Computed values

According to HSE06 ΔSCF on r²SCAN+rVV10 geometries, a surface In atom (bonded to 3 As, and to O of the adsorbate; 0.5 Å below the adsorbate-free surface's top heavy atom) beside intact adsorbed O2 on clean In0.5Ga0.5As(110) (coverage 0.69 per nm²) (remark: its lab check passed, but had no case like this; the alloy is an ordered stand-in; its calibration, in a metal, may not carry over; a bond of the surface opens) has a binding energy E_b of the indium 3d5/2 level with respect to the vacuum level of the surface without adsorbates (calibrated to one measured line) of 449.25 eV.

At the HSE06 ΔSCF on r²SCAN+rVV10 geometries level, an N atom (in CuH3N2; bonded to 2 H and N; donating an H bond to O) of the adsorbed product of the step O-Cu(hfac)* + N2H4 → O-Cu(NHNH2)* + Hhfac (earlier: Cu(hfac)2 binds at O-H and loses hfac as Hhfac) on α-cristobalite SiO2(101) with 4.9 Q³ silanols/nm² (coverage 0.61 per nm²) (remark: not checked against measurements; the product may have lower forms) shows a N 1s core-level shift (CLS) from the line of N with bonds to 2 H and to N in gas-phase N2H4 of 0.42 eV.